According to HSE, a neutral S-on-Au antisite (S(Au)) in K₂AuAsS₄ in P2₁/m, #11 (32-atom cell, from the pure elements) (remark: doubtful: it includes the strain energy of another functional's geometry) has a defect formation enthalpy ΔHf of 1.38 eV. At the GGA-PBEsol level, a neutral Mg-on-Hf antisite (Mg(Hf)) in MgHfO₃ in R3̄, #148 (70-atom cell, from the pure elements) shows a defect formation enthalpy ΔHf of 7.70 eV. At the MS0 level, a neutral S monovacancy (V(S)) in SnGe₂STe₂ in P3m1, #156 (24-atom cell, from the pure elements) (remark: doubtful: it includes the strain energy of another functional's geometry) shows a defect formation enthalpy ΔHf of 2.37 eV. At the PET-OMat-S (machine-learned potential) level, a neutral Al monovacancy (V(Al)) (site 2 of 2) in GaAl₆P₇ in R3, #146 (28-atom cell, from the pure elements) shows a defect formation enthalpy ΔHf of 5.17 eV. At the HSE level, a neutral Pb vacancy (site 3 of 4) in Pb7STe6 in C2/m (42-atom cell, from the pure elements) (remark: doubtful: it includes the strain energy of another functional's geometry) shows a defect formation enthalpy ΔHf of 2.30 eV. According to PET-MAD-S 1.6 (machine-learned potential), a neutral In vacancy (site 1 of 5) in In5N2As2Sb in Cm (30-atom cell, from the pure elements) has a defect formation enthalpy ΔHf of 2.82 eV. At the r²SCAN level, a neutral Cd vacancy (site 1 of 2) in Cd2Zn5Te7 in R3m (42-atom cell, from the pure elements) shows a defect formation enthalpy ΔHf of 2.42 eV. According to TM, a neutral Sb vacancy (site 1 of 7) in In6GaSb7 in P1 (28-atom cell, from the pure elements) (remark: doubtful: it includes the strain energy of another functional's geometry) has a defect formation enthalpy ΔHf of 2.31 eV.